First-principles data

According to transition-state theory with Eckart tunneling on ωB97M-V//ωB97X-D3(BJ), the gas-phase reaction Ti(OH)3Br + H2O → Ti(OH)4 + HBr (remark: this method missed its lab check on rates) has a log10 of the rate constant in cm³ molecule⁻¹ s⁻¹ (100 °C, high-pressure limit) of -16.4, a log10 of the rate constant in cm³ molecule⁻¹ s⁻¹ (200 °C, high-pressure limit) of -15.9, a log10 of the rate constant in cm³ molecule⁻¹ s⁻¹ (300 °C, high-pressure limit) of -15.5 and a log10 of the rate constant in cm³ molecule⁻¹ s⁻¹ (400 °C, high-pressure limit) of -15.2.